First-principles data

| Compound | Symmetry | Case | Theory | Remark | Result | experimental value |
|---|---|---|---|---|---|---|
| ordered Sn0.25Ge0.375Si0.375 | Cm | - | r2SCAN+rVV10 | - | formation energy from the elements 0.08 eV/atom | - |
| Pb5S4Se | R-3m | - | r2SCAN | - | formation energy from the elements -0.69 eV/atom | - |
| Ti4N3 | Cmmm | - | PBEsol | - | lowest optical phonon frequency at Γ (imaginary shown as negative) 231.2 cm-1; electron-phonon coupling constant λ 0.406; electron mean free path at room temperature 5.065 nm | - |
| ordered ZnS0.6Te0.4 | C2 | - | HSE06 | - | lattice constant a 12.74 angstrom; lattice parameter b 5.710 angstrom; unit cell dimension c 9.024 angstrom; calculated density 4.848 g cm⁻³; mean nearest-neighbor separation 2.418 angstrom; β (conventional cell) 134.9 ° | - |
| YInSc2Te2 | P4mm | biaxial ε_∥ = +0.8%, (001) plane | r2SCAN | without LO-TO splitting | ω_max(Γ) 256 cm-1 | - |
| titanium dioxide(B) | - | - | r2SCANh | - | theoretical lowest direct band-gap energy E_dir 4.276 eV | TiO2 (anatase, I41/amd): smallest direct gap 3.5 eV |
| TaNi2 | P6/mmm | - | AM05 | - | formation energy from the elements -0.18 eV/atom | - |
| InAl3AsSb3 | P3m1 | - | PBEsol | - | atomic volume 28.8 Å3/atom | - |
| LaNaOS | P4/nmm | - | optB88-vdW | - | m_e* 0.38 m_0 | - |
| HfPtGa | P63/mmc | - | HSE06 | - | atomic volume 16.9 Å3/atom | - |
| Mn3Co4Ge | I4/mmm | biaxial ε_∥ = +0.8%, (100) plane | HSE06 | doubtful | atomic volume 13.2 Å3/atom | - |
| SrMn2As2 | I4/mmm | at 0.5 GPa | r2SCAN+rVV10 | - | total magnetic moment per atom 0.00 Bohr magnetons per atom | - |